Task: estimate the DFT (PBEsol) result for magnesium metavanadate in C2/m, #12.
Answer: min. Mg–1NN distance 2.025 Å and longest Mg–X distance (X = first-shell neighbor) 2.185 Å